Computed values

Crystal; Theory; Remark; Ev(film) - Ev(substrate) [eV]; Ec(film) - Ec(substrate) [eV]
F-43m GaP(111)B on F-43m GaAs(111)A, fit 3; r2SCAN+rVV10 with HSE06 band edges; not checked against measurements; -0.53; 0.37